Simulation summary

Formula; Symmetry; System; Functional; Remark; Result
hydroxylated α-Al2O3(0001), with 15.3 bridging OH per nm²; -; "band of the bend of OH bonded to two Al (the 2nd highest in wavenumber of 3 such; 2 modes per cell) at the reacting site after the step O-H* + MoF6 → O-MoF5* + HF, 1.4 nm² cell"; r²SCAN+rVV10; "such values missed their lab check in r2SCAN+rVV10; the product may have lower forms"; intensity-weighted ⟨ν̃_harm⟩ 859 1/cm
gas-phase DI channel e⁻ + WFCl2 → 2e⁻ + WCl2⁺ + F; -; -; r²SCAN-D4//ωB97X-D3(BJ); not checked against measurements; thermochemical threshold E_th(0 K) 13.73 eV
β-Si3N4(0001) with 6.0 NH2 and 6.0 NH per nm²; -; band of the scissor of NH2 bonded to Si (5 modes per cell) at the reacting site before the step Mo(CO)6 → Mo(CO)5* + CO, 1.5 nm² cell; r²SCAN+rVV10; not checked against measurements; IR band intensity per simulation cell (electric field along the surface normal) 150 km/mol
palladium (Pd); Fm-3m, cubic; cadmium as a solute on the (111) face, close-packed B step (triangular riser) of the non-reconstructed (332) vicinal face, 12.7 Å terrace width, Cd line density 1 per 8.2 Å of step; RPBE on rescaled PBEsol geometries; not checked against measurements; "step binding energy (most stable step site vs. most stable terrace site, positive if the step is favored) 0.15 eV; change in step formation energy per unit length when Cd moves from a terrace site to a step site -17 meV/Å; log₁₀ of the step/terrace Boltzmann population ratio per site at 25 °C (lowest-energy site of each, dilute limit) 2.5; log₁₀ of the step/terrace Boltzmann population ratio per site at 200 °C (lowest-energy site of each, dilute limit) 1.5; log₁₀ of the step/terrace Boltzmann population ratio per site at 400 °C (lowest-energy site of each, dilute limit) 1.1"
Ag adatom on freestanding 1H-MoS2 (monolayer, ε = 2% biaxial tension) with one S vacancy on each side, nearest to each other; -; -; r²SCAN+rVV10; not checked against measurements; permeation barrier across the sheet, referenced to the landing site 2.88 eV
monoclinic hafnium(IV) oxide; -; titanium at the hafnium position neighboring the oxygen self-interstitial, C1-symmetric defect with net charge +2; PBEsol at r²SCAN's lattice; -; mean separation of the defect's oxygen atom from 2 neighbouring oxygen atoms 1.470 Å
the reaction TaCl4* → TaCl3* + Cl* on Si-terminated TaSi2(10-12); -; -; optB88-vdW//rev-vdW-DF2; "the same calculation in rev-vdW-DF2 missed its lab check; the top lies below the separated reactants or products"; activation energy from the adsorbed reactant -0.01 eV
an isolated pair of neutral La and Au atoms; -; lowest electronic state found, relative to the separate atoms; scalar-relativistic MP2; not checked against measurements; "E_int at R = 1.6 Å 21.36 eV; E_int at R = 1.8 Å 7.241 eV; E_int at R = 2 Å 0.941 eV; E_int at R = 2.2 Å -1.820 eV; E_int at R = 2.4 Å -3.181 eV"
AlH2(hfac) on Rh(111); -; hfac: hexafluoroacetylacetonate; RPBE//rev-vdW-DF2; "the same calculation in rev-vdW-DF2 missed its lab check; some starts fell apart, so it may be short-lived"; "surface binding energy of the adsorbate, E_b (negative if bound) -0.79 eV; formation energy (reference states: Al(s), H2O(g), CH4(g), HF(g), H2(g)) 9.72 eV"
gas-phase dissociation Sn(vinyl)⁻ → Sn + C2H3⁻; -; -; ωB97M-V//ωB97X-D3(BJ); "not checked against measurements; an atom's spin-orbit lowering may be too small"; energy change on dissociation at 0 K 2.94 eV
clean Pt(111) surface; -; one impact of a neutral 6.8 eV Xe atom, incident at 30° from the normal, on a line that passes 0.61 Å from Pt at the top and 0.42 Å from Pt 2.3 Å below the top, slab at 0 K, at the moment of the greatest force on the projectile; r²SCAN molecular dynamics; one trajectory, not a mean; "instantaneous force on the projectile 13.5 eV/Å; instantaneous distance of the projectile from the nearest platinum atom 2.14 Å; depth z of the projectile (z = 0 at the topmost host atom, z > 0 below) -1.62 Å; E_k(projectile) 1.34 eV"
oxygen vacancy (V_O) close to the interface between amorphous HfO2 and amorphous In2O3; -; 2.4 Å into the amorphous In2O3 from interface 1, total charge 0, reaction: the O vacancy + H2 → 2 H on its cations; DFT (r2SCAN); "one path at one site in one model; a route with other bond changes is lower; may include a change elsewhere in the stack; only H's modes are counted; not checked against measurements"; "ZPE correction to the forward barrier (H) -0.145 eV; change in forward barrier height due to zero-point energy, deuterated -0.103 eV; ZPVE correction to the reverse reaction barrier with H -0.064 eV; zero-point shift of the backward barrier, ²H -0.045 eV; reaction-energy shift from zero-point motion for ¹H -0.081 eV; reaction ZPE change, products minus reactants, with D -0.057 eV"
a-InGaZnO4 model prepared by cooling at 270 K/ps; -; "In atom (with a share of the trapped electrons; neighbours O at 2.08, 2.13 and 2.29 Å; nearest metal In at 3.08 Å; 1.74 Å from the defect) at an O vacancy (charge 0; the missing O was bonded to 2 In and 1 Ga; nearest metals In at 1.7 Å, In at 2.1 Å, Ga at 2.4 Å, Ga at 3.1 Å and Ga at 3.4 Å)"; LAK on r²SCAN geometries; "such values missed their lab check, which had only other elements; a learned potential made the glass; the structure isn't a minimum in HSE06"; "quadrupole coupling constant C_Q of ¹¹⁵In 258 MHz; quadrupole asymmetry parameter η 0.86"
amorphous SiO2 with 4.1 OH per nm²; -; "reaction [C11H19O2]* + Ru(tmm)(CO)3 → [C11H19O2]Ru(tmm)(CO)2* + CO (Ru(tmm)(CO)3 = tricarbonyl(trimethylenemethane)ruthenium) at a full inhibitor layer of 2,2,6,6-tetramethyl-3,5-heptanedione (enol) (bound by Hthd + OH* → C11H19O2* + H2O; 1.4 per nm²), 1.45 nm² cell"; rev-vdW-DF2//r²SCAN+rVV10; "not checked against measurements; one patch of a glass that a learned potential made; the reference layer relaxed to a lower form; the slab has a lower form"; "reaction energy to the adsorbed products, relative to the separated reactants 1.48 eV; ΔE_r for non-interacting reactants going to non-interacting products 1.49 eV"
gas-phase dissociation RhCp(CO)(SMe2) → RhCp(SMe2) + CO; -; -; ωB97M-V//ωB97X-D3(BJ); "not checked against measurements; far from the other functionals; a ground state's spin is unsure"; bond cleavage energy at 0 K 2.14 eV
clean Ru(0001) vs. SiOCH modelled as methylated a-SiO2 with 2.8 Si-CH3/nm² and 1.4 OH/nm²; -; "initial uptake of bis(ethylcyclopentadienyl)ruthenium after the inhibitor pentanenitrile (100 Pa; a layer with a one-molecule gap in each cell wherever it stays), at 10 Pa precursor"; transition-state theory on r²SCAN+rVV10 (no better than guessing on published processes); "this method missed its lab check on sticking probabilities; first steps on ideal surfaces, not a film's selectivity; one patch of a glass that a learned potential made; the slab may have a lower form; this approach missed its lab check on selectivity; uptake on Ru(0001) is rough; uptake on SiOCH may be too high"; "log10[uptake rate on Ru(0001) / uptake rate on SiOCH] at 250 °C 16.4; log10[uptake rate on Ru(0001) / uptake rate on SiOCH] at 350 °C 12.9"
gaseous Rh(CO)4⁺; -; cation of: tetracarbonylrhodium; ωB97M-V//ωB97X-D3(BJ); -; spin multiplicity of the ground state 1
SiF2N(CH3)2(ads) → N(CH3)2(ads) + SiF2(ads) on NbSi2(10-12) with Si termination; -; -; RPBE//rev-vdW-DF2; -; activation energy from the adsorbed reactant 0.94 eV
interstitial B at the coincidence interface of B20 CoSi(001) with O-terminated α-quartz SiO2(0001); -; one solute atom per 1.54 nm², matched at 8:7 surface cells, rotated by 0°, SiO2 strained by 2.9% and 1.8%; RPBE; "the same calculation in r2SCAN missed its lab check; an idealized interface, with no sites tried inside the SiO2; the partner has distorted; the host has moments that may be an artifact; the interface was relaxed in a higher electronic state; the conductor would break within itself first; the fracture surfaces are metastable; the bare oxygen-rich face may have a lower form"; Rice-Wang change in work of separation per solute atom, solute on the CoSi fracture surface (negative if embrittling) 0.36 eV
oxygen vacancy (V_O) in amorphous gallium zinc oxide with Ga:Zn = 1:1; -; independent structural model 4 with 162 atoms; hybrid DFT (HSE06); "a learned potential made the glass; not checked against measurements; the RPA puts such levels lower in energy; corrected for the glass's own relaxation"; thermodynamic (+2/0) level measured downwards from the conduction band minimum, with the site optimized separately for each charge state 0.12 eV
rocksalt magnesium monoxide; -; boron at the magnesium position neighboring boron at the magnesium position, charge-state-specific ground-state geometry; DFT (r2SCAN); "the supercell may bias an open shell's anisotropy; not checked against measurements"; "lowest eigenvalue of the elastic dipole tensor in charge state -1, with the Fermi level at the VBM (positive for lattice expansion) -4.2 eV; median eigenvalue of P_ij for q = -1 and E_F = E_v (positive = lattice expansion) 13.2 eV; elastic dipole tensor, max. principal value (q = -1, E_F at VBM, > 0 for expansion) 23.8 eV"
the gas-phase dissociative electron attachment e⁻ + GaMe2Et → GaMeEt⁻ + CH3; -; -; CCSD(T)//ωB97X-D3(BJ); not checked against measurements; thermochemical threshold E_th(0 K) 2.17 eV
amorphous In-Zn oxide (In:Zn = 1:2); -; "O atom (bonded to 2 In and 2 Zn; 3.13 Å from the defect) at interstitial H (charge -1; as H on metal; nearest metals Zn at 1.6 Å, In at 1.9 Å, Zn at 2.7 Å, Zn at 2.8 Å and Zn at 2.8 Å)"; LAK on r²SCAN geometries; "such values missed their lab check; a learned potential made the glass; the structure isn't a minimum in HSE06; usually not the lowest form at this charge"; electric quadrupole coupling constant C_Q of the O-17 nucleus -2.98 MHz
Si0.5Ge0.5(100)-(2×1), with one F on each dimer atom; -; etch step (*Ge)(*GeF)(*Si)SiF → the surface without it + SiF2(g) (SiF2 leaving, with its neighbour's F), at a site where one Si atom starts bonded to F at 1.59, Si at 2.36, Ge at 2.39, Ge at 2.47 Å, 1.22 nm² cell; rev-vdW-DF2//r²SCAN+rVV10; "r2SCAN+rVV10 missed its lab check on barriers; for the first to leave a perfect terrace; one random arrangement of the alloy; the products lie above the transition state; the saddle covers only part of the step; the saddle may be that of another motion"; activation energy from an intermediate 2.30 eV
ionizing electron–RuCl(OH) collision producing RuCl + OH⁺ + 2e in the gas phase; -; -; B2GP-PLYP-D3(BJ)//ωB97X-D3(BJ); not checked against measurements; thermochemical threshold E_th(0 K) 16.71 eV
adsorbed cyclo-CH(O)CH2CH2CHCHCH2CH2CH on the (111) surface of copper; -; -; RPBE//rev-vdW-DF2; the same calculation in rev-vdW-DF2 missed its lab check; reaction energy to form it from the gases H2O, CH4 and H2 10.90 eV
the gas-phase reaction LaCp2(OSiMe3) → LaCp2 + OSiMe3; -; -; CCSD(T)//PBE0-D3(BJ); "not checked against measurements; a large T1 diagnostic"; BDE at 298 K 554.6 kJ mol⁻¹
the fcc Rh(111) / C40 VSi2(0001) junction; -; listed from the bottom up, matched at 3:1 surface cells, strained by up to 1.4%, close-packed rows parallel; r²SCAN + Landauer transport; "this method missed its lab check on sharp joins of pure metals; an idealized interface"; "resistance-area product 2.07 fΩ m²; mean probability of electron backscattering into the lower Rh for incidence from that side 87.8 %; mean backscattering probability for electrons from the upper VSi2 26.8 %; area-normalized Landauer conductance 0.2762 ×10¹⁵ S/m²"
silicon carbodiimide nitride (Si2CN4); Aea2, orthorhombic; boron at an interstitial site; r²SCAN with HSE06 band edges; "a lower state may be missing; the host's gap may be too narrow"; "donor level (+1/0) above E_v 2.82 eV; donor ionization energy (+1/0) 2.95 eV; acceptor ionization energy (0/-1) 3.52 eV; acceptor level (0/-1) below E_c 2.26 eV; double acceptor level (-1/-2) above E_v 4.08 eV; double acceptor level (-1/-2) below E_c 1.70 eV"
a-WO3 surface (4.1 OH nm⁻²) representing the native oxide of tungsten; -; "reaction O-H* + SiMe2(NMe2)2 → O-SiMe2(NMe2)* + HNMe2 (with further changes of bonds; SiMe2(NMe2)2 = bis(dimethylamino)dimethylsilane), in-plane cell area 1.46 nm², pressure of the gas 10 Pa"; transition-state theory on HSE06-D3(BJ)//r²SCAN+rVV10; "r2SCAN+rVV10 missed its lab check on sticking probabilities; a lower path may exist; one patch of a glass that a learned potential made; other bonds change too; the saddle may be that of another motion"; "log10 of the reverse rate constant in s⁻¹ at 250 °C 3.1; log10 of the probability of reaction per gas-surface collision at 250 °C 0.0"
aluminium antimonide (AlSb); F-43m, cubic; copper at the aluminum position, defect charge -2, concentration 1e20 cm⁻³, carrier-phonon scattering not included; r²SCAN + T-matrix and Boltzmann transport; this method missed its lab check on dopants that give free carriers; lattice thermal conductivity κ_L at 300 K in the mass-only approximation for defect scattering 51.2 W m⁻¹ K⁻¹
the reaction Zn(N(CH3)2)(C2H5)* → Zn(C2H5)* + N(CH3)2* on W(110); -; -; RPBE//rev-vdW-DF2; "no saddle, as the path falls straight to the products; the top lies below the separated reactants or products"; "activation energy along the proposed path, from the adsorbed reactant -0.17 eV; apparent barrier along the proposed path, referenced to the gas-phase reactant -1.58 eV"